First-principles data

[DFT (r2SCAN)] Na6OTe2 (space group P-3m1, no. 164): energy separation between the two highest valence bands = 0.00 eV
[r2SCAN+rVV10] Zn4MnTe5 (space group I-4): Te 5p electron count per atom (filled states) = 5.0, band center ε_5p − E_VBM of occupied Te states = -2.40 eV
[DFT (r2SCAN)] ScPt3Zn2 (space group P4/mmm, no. 123): imaginary dielectric function ε2 (interband only) at 3 eV = 10, imaginary dielectric function ε2 (interband only) at 5 eV = 9.4
[DFT (r2SCAN)] CsPrSiO4 (space group P21/m): first-neighbor distance r(Si–O) = 1.62 Å, first-neighbor distance r(Pr–O) = 2.40 Å, first-neighbor distance r(Cs–O) = 3.09 Å
[r2SCAN+U] Mo9O26 (space group P2/c): hydrostatic pressure coefficient of the energy gap = -30.0 meV/GPa, computed bandgap volume deformation potential αV = 2.60 eV, computed aV (lowest direct gap) = 2.22 eV, hydrostatic bulk modulus = 86.5 GPa
[DFT (r2SCAN)] Ca6Cu2Sn (space group Immm, no. 71): formation energy per atom = -0.27 eV atom⁻¹
[DFT (r2SCAN)] La2YIr (space group Pnma, no. 62): net magnetic moment μ = 0.11 μ_B/atom
[DFT (r2SCAN)] Ag2TiV2S6 (space group C2/m): effective electron mass in the b direction = 2.0 m_0, effective mass of electrons normal to the (100) plane = 2.9 m_0, electron effective mass along c = 5.7 m_0